Ta5Si3 (Fmmm, orthorhombic), Pt-for-Si substitution (10-fold site), substituted fraction x = 1/12 / DFT-LDA / density of states within about 0.4 eV of the Fermi energy: 0.360 states/eV per atom
Sc5IrPt4 (P4/mmm, tetragonal), neutral vacancy on the Ir sublattice, 40 atoms/cell / GGA-PBEsol / density of states within about 0.4 eV of the Fermi energy: 0.646 states/eV per atom
HfTiSi (Pnma, orthorhombic), neutral Ti interstitial, 24 atoms/cell / TPSS / density of states within about 0.4 eV of the Fermi energy: 0.875 states/eV per atom
SrZnGa2Sn (Imm2, orthorhombic), neutral vacancy on the Ga sublattice (5-fold site), 25 atoms/cell / GGA-PBEsol / density of states within about 0.4 eV of the Fermi energy: 0.333 states/eV per atom
HfTaSSe3 (P3m1, trigonal), neutral Ta interstitial, 24 atoms/cell / r2SCAN+D3(BJ) / density of states within about 0.4 eV of the Fermi energy: 0.455 states/eV per atom
ScNi7 (P-6m2, hexagonal), Pd-for-Ni substitution (site 3 of 3), substituted fraction x = 1/21 / HSE (remark: doubtful: the run may have ended in a false, metastable or unconverged electronic or spin state) / density of states within about 0.4 eV of the Fermi energy: 0.285 states/eV per atom / spin polarization near E_F: -26.28 % / net spin magnetic moment per cell: 12.75 μ_B / largest on-site spin moment: 1.018 μ_B
TiPt3Si3Ge (Pm, monoclinic), neutral Ge-on-Si antisite (next to 5 Pt, 2 Si and 1 Ti), 32 atoms/cell / HSE / density of states within about 0.4 eV of the Fermi energy: 0.360 states/eV per atom
Ti8Sn (I4/mmm, tetragonal), neutral vacancy on the Ti sublattice (next to 1 Sn and 11 Ti), 27 atoms/cell / HSE / density of states within about 0.4 eV of the Fermi energy: 0.808 states/eV per atom